{"formula": "Sc4AsS2", "sg": "P21/m", "case": "Si substituting for As, 1 in 4", "xc": "r2SCAN meta-GGA", "N(E) within ~0.4 eV of E_F [states/eV per atom]": 0.567}